Calculated properties

| Compound | Space group | Method | ΔE(VB1–VB2) [eV] |
|---|---|---|---|
| Ac2 Br1 N1 S1 | C2/m, #12 | r²SCAN+rVV10 | 0.45 |
| La1 S3 Y1 | Pnma, #62 | r2SCAN meta-GGA | 0.00 |
| F6 Ga1 Li3 | Pna2_1, #33 | r2SCAN meta-GGA | 0.00 |
| Au3 Cl8 Rb3 | C2/c, #15 | r²SCAN+rVV10 | 0.54 |
| C16H12K2O6 | P2_1/c, #14 | r²SCAN+rVV10 | 0.00 |
| C13H7Cl3O3 | P-1, #2 | r²SCAN+rVV10 | 0.01 |
| Br10 Rb1 Re3 | C2/m, #12 | r²SCAN+rVV10 | 0.06 |
| SrWON2 | P1 | r2SCAN meta-GGA | 0.19 |
| Li2ZrS3 | C2/m | r2SCAN meta-GGA | 0.00 |
| H6 Mg3 Pt1 | Cmc2_1, #36 | r2SCAN meta-GGA | 0.00 |
| Cd1 H1 K2 Sb1 | P2_1/m, #11 | r²SCAN+rVV10 | 0.09 |
| As2 Ba1 Sr2 | P-3m1, #164 | r²SCAN+rVV10 | 0.06 |